With r2SCAN meta-GGA, we obtain for SrAlGeF (P4/nmm, No. 129) a F-site V$_{zz}$ of 0.57 ×10²¹ V/m² and a η of the EFG at F of 0.00.